Simulation summary

| formula | case | method | remark | result |
|---|---|---|---|---|
| (2×1)-reconstructed Si(100) surface with each dimer capped by one NH2 and one H and all NH2 on the same side of the row | band of the antisymmetric C-H stretch of CH3 bonded to Si (6 modes per cell) at the reacting site after the step N-H* + SiMe3(NMe2) → N-SiMe3* + HNMe2, in-plane cell area of 1.2 nm² | PBEsol | the product may have lower forms | intensity-weighted centroid of the harmonic frequencies 3030 cm-1 |
| β-Si3N4 | boron-carbon pair (B_Si–C_Si), charge 0, C1 symmetry, local vibrational mode: the 2nd highest of 5 | PBEsol at r2SCAN's lattice | may lie within the host's longitudinal optical band | harmonic vibrational frequency 1162 cm-1 |